•N≡Ga2Al dangling bond with an added F, near the interface of Si3N4 on polar-face Al0.25Ga0.75N, 1.1 Å into the Al0.25Ga0.75N from interface 2, the N face, (000-1), of Al0.25Ga0.75N against Si3N4
functional: TASK
remark: one site in one model; a lower structure may be missing; the passivant doesn't stay bonded at the defect; the defect moves or rebonds away from this site; the same calculation in HSE06 missed its lab check
ε(0/-1) − E_VBM, Al0.25Ga0.75N: 1.48 eV
ε(-1/-2) − E_VBM, Al0.25Ga0.75N: 1.52 eV

Se replacing a dangling-bond N atom whose back-bonds go to two Al and one Ga, near an interface of SiO2 on polar Al0.25Ga0.75N, 1.0 Å into the Al0.25Ga0.75N from interface 2, the N face, (000-1), of Al0.25Ga0.75N against SiO2
functional: hybrid DFT (HSE06)
remark: one site in one model; a metastable level; includes a wider rearrangement of the stack; its depth differs with its charge; this method missed its lab check
ε(+2/+1) − E_VBM, Al0.25Ga0.75N: 0.59 eV

missing N atom near the interface of an Al2O3 film on Al0.25Ga0.75N(0001), 6.1 Å into the Al0.25Ga0.75N from interface 2, the N face, (000-1), of Al0.25Ga0.75N against Al2O3, at a site bonded to 4 Ga
functional: TASK
remark: one site in one model; the same calculation in HSE06 missed its lab check
ε(+1/-1) − E_VBM, Al0.25Ga0.75N: 2.93 eV